Calculated properties

| Formula | Space group | System | Functional | Remark | Defect formation energy [eV] |
|---|---|---|---|---|---|
| pyrite-type ruthenium diselenide | - | neutral Ru vacancy, Se-rich environment, 24 atoms per supercell | LAK | doubtful: it includes the strain energy of another functional's geometry | 1.49 |
| tetragonal TiMnFe2Ir2Al2 | P-4m2 | neutral Ti vacancy, supercell size: 32 atoms, reference: pure elements | PBEsol | doubtful | 4.03 |
| monoclinic Na2ScCrSe4 | P2/m | neutral Na vacancy (site 2 of 2), supercell size: 32 atoms, reference: pure elements | r2SCAN+rVV10 | doubtful: it includes the strain energy of another functional's geometry | 3.01 |
| monoclinic Al2BP3 | Cm | neutral Al vacancy (site 2 of 4), supercell size: 72 atoms, reference: pure elements | r²SCAN | doubtful | 4.24 |
| tetragonal Ca2TaPt3Si4 | P-4m2 | neutral Si vacancy (site 2 of 3), supercell size: 40 atoms, reference: pure elements | PET-OMAD-S (machine-learned potential) | - | 1.45 |
| tetragonal LaAgOSe | P4/nmm | neutral Se vacancy, supercell size: 32 atoms, reference: pure elements | r²SCAN | - | 2.42 |
| trigonal NbMo3Se6Te2 | P3m1 | neutral Te vacancy (site 2 of 2), supercell size: 36 atoms, reference: pure elements | r2SCAN+rVV10 | - | 2.49 |
| monoclinic CaLu2Po4 | P2/m | neutral Po vacancy (5-fold site), supercell size: 28 atoms, reference: pure elements | r²SCAN | - | 3.84 |
| trigonal BaScP2O8 | P-3m1 | neutral Ba self-interstitial, supercell size: 36 atoms, reference: pure elements | HSE06 | doubtful: it includes the strain energy of another functional's geometry | -10.13 |
| tetragonal Cd3SnTe4 | I-42m | neutral Cd vacancy (site 2 of 2), supercell size: 32 atoms, reference: pure elements | r²SCAN | doubtful | 0.88 |
| cubic AuCu4Sn | F-43m | neutral Au vacancy, supercell size: 24 atoms, reference: pure elements | HSE06 | doubtful: it includes the strain energy of another functional's geometry | 0.78 |
| hexagonal MgZnSSe | P6_3mc | neutral S vacancy, supercell size: 32 atoms, reference: pure elements | r²SCAN | - | 4.34 |